At the ωB97M-V//r2SCAN+rVV10 level, SiH(NMe2)3 adsorbed on hydroxylated β-Ga2O3(010), with 5.8 terminal OH and 5.8 bridging OH per nm² (adsorbed without dissociation, 0.73/nm²) (remark: not checked against measurements) shows an adsorption energy (negative if bound) of -0.97 eV.